Compound	System	Functional	Remark	Core-level Pt 4f7/2 binding-energy shift (relative to Pt bonded to 8 C in gaseous Pt(MeCp)Me3, after adding the adsorbate-free surface's work function) [eV]
bare Ru(0001) slab	Pt atom (in C9H15Pt; bonded to 8 C) of the adsorbed product of the step Pt(MeCp)Me3 → C9H15Pt* + H* (Pt(MeCp)Me3 dissociates at a C-H bond of the ring's methyl), adsorbed at an areal density of 0.99/nm²	RPBE ΔSCF on r²SCAN+rVV10 geometries	not checked against measurements; the product may have lower forms; a charge-transfer final state, so the main line may lie higher; less sure for a transition metal in a compound	-0.53